Q: What does hybrid DFT (HSE06) give for Cu6GeMoS8 in P6_3mc?
A: The calculated E_gap is 1.80 eV.

Q: What does DFT (r2SCAN) give for KCsCN2 in Cm?
A: The average Bader volume of Cs is 35.6 Å^3, the average Bader volume of K is 22.3 Å^3, the average Bader volume of C is 7.2 Å^3 and the average Bader volume of N is 22.3 Å^3.

Q: What does r2SCAN+rVV10 give for GaK2Cl4F in P4/mmm?
A: The V_zz(F) is 15.2 ×10²¹ V/m² and the EFG asymmetry parameter η at the F site is 0.00.

Task: estimate the r2SCAN+U result for ilmenite-type cobalt(II) titanate.
Answer: net spin moment 0.00 Bohr magnetons per atom

Task: estimate the DFT (r2SCAN) result for AuLaAs2 in Pnma.
Answer: As 4s-band center vs. E_F (occupied states) -10.72 eV, n(As 4p) per atom summed over filled states 3.6 and As 4p-band center vs. E_F (occupied states) -2.83 eV

Q: What does DFT (r2SCAN) give for Na3Ca2RuO6 in C2/m?
A: The effective mass m_n* for electrons 4° away from the a axis is 7.2 mₑ, the electron effective mass along the b axis is 17 mₑ and the electron m* at 4° relative to the a–b plane normal is 30 mₑ.

Task: estimate the DFT (r2SCAN) result for VCrMgS4 in Imma.
Answer: Cr magnetic moment 2.82 μB and V magnetic moment 1.76 μB

Q: What does DFT (r2SCAN) give for NiMn3Zr2 in R-3m?
A: The interband imaginary permittivity ε″ at 3 eV is 15 and the interband imaginary permittivity ε″ at 5 eV is 9.1.

Task: estimate the r2SCAN+rVV10 result for Tl2ScPaSe4 in P2/m.
Answer: DOS(E_F) (with SOC) 0.53 per eV per atom

Q: What does r2SCAN+U+rVV10 give for TlAgFeCl5 in C2/c?
A: The density of states effective mass for electrons is 17 mₑ, the effective DOS N_c (T = 300 K) is 1.8e+21 cm^-3, the E(next same-spin CB) − E(lowest CB) is 0.00 eV, the hole eff. mass is 3.0 mₑ, the valence band DOS mass is 5.2 mₑ and the N_v at room temperature is 3e+20 cm^-3.

Task: estimate the r2SCAN+U result for MnTlNa2O4 in P2/m.
Answer: E_above_hull 79 meV per atom, mass density 6.32 g/cm^3 and ΔH_f (incl. SOC) -1.578 eV/atom

Task: estimate the r2SCAN+rVV10 result for GeAsTe3 in P-31m.
Answer: hole effective mass in the ab plane 0.42 mₑ and effective mass of holes in the c direction 0.57 mₑ

Task: estimate the r2SCAN+rVV10 result for Tl3Rb2Br5 in C2/m.
Answer: d_NN(Tl–Br) 3.18 Å and d_NN(Rb–Br) 3.47 Å

Q: What does DFT (r2SCAN) give for Cu2Au6Ga in P42/mnm?
A: The ε_1 at 633 nm is -13 and the imaginary relative permittivity (2nk) at 633 nm is 6.1.

Task: estimate the DFT (r2SCAN) result for Mo5B2As in I4/mcm.
Answer: formation enthalpy -0.30 eV/atom

Q: What does DFT (r2SCAN) give for ordered Hf0.75Ti0.25As in P3m1?
A: The partial DOS of Hf 5d states at E_F per eV and Hf atom is 0.48, the partial DOS of Ti 3d states at E_F per eV and Ti atom is 0.99, the partial DOS of As 4s states at E_F per eV and As atom is 0.004 and the partial DOS of As 4p states at E_F per eV and As atom is 0.047.

Q: What does DFT (r2SCAN) give for Hf4C2SbTe in P-6m2?
A: The optical reflectivity R at 450 nm is 38 %, the optical reflectivity R at 550 nm is 47 %, the optical reflectivity R at 633 nm is 55 % and the optical reflectivity R at 650 nm is 55 %.

Task: estimate the r2SCAN+rVV10 result for Rb2Ni2USe4 in P-1.
Answer: magnitude of the Ni spin magnetic moment with spin-orbit coupling 0.93 μB, magnitude of the U spin magnetic moment with spin-orbit coupling 1.90 μB and net spin magnetisation including spin-orbit coupling 0.10 μB per formula unit

Task: estimate the r2SCAN+rVV10 result for thallium antimonide (TlSb) in C2/m.
Answer: ħω_p 4.04 eV, RMS Fermi velocity 8.12 ×10⁵ m/s, product of resistivity and mean free path 26.0 ×10⁻¹⁶ Ω m², minimum plasma frequency 3.02 eV, maximum plasma frequency 4.54 eV and ρλ along the most favorable axis 22.1 ×10⁻¹⁶ Ω m²

Q: What does r2SCAN+U give for Ag2VO8P2 in P2_1/c?
A: The band gap pressure coefficient is 0.3 meV/GPa, the calculated volume deformation potential of the band gap a_V is -0.02 eV, the calculated rate of change of the minimum vertical gap with the natural logarithm of volume is 0.57 eV, the log-log slope of magnetic moment versus volume is -0.09 and the B is 68.6 GPa.

Q: What does DFT (r2SCAN) give for Al2Zn2Sc in I4/mmm?
A: The absorption cross section per unit volume of a small sphere in water from 400 to 700 nm is 11 μm²/μm³ and the absorption cross section per unit volume of a small sphere in water from 700 to 1350 nm is 4.0 μm²/μm³.

Q: What does r2SCAN+rVV10 give for KGeBr3 in P21/m?
A: The E_above_hull is 0.0 meV per atom, the cohesive energy is 3.05 eV/atom and the mass density is 3.65 g/cm^3.

Q: What does DFT (r2SCAN) give for Zn6PtIr in Pmm2?
A: The average Bader volume of Ir is 20.2 Å^3, the average Bader volume of Pt is 20.3 Å^3 and the average Bader volume of Zn is 11.7 Å^3.

Task: estimate the DFT (r2SCAN) result for SnAl2Pt7 in I4/mmm.
Answer: absorption cross section per unit volume of a small sphere in water from 400 to 700 nm 14 μm²/μm³ and absorption cross section per unit volume of a small sphere in water from 700 to 1350 nm 3.4 μm²/μm³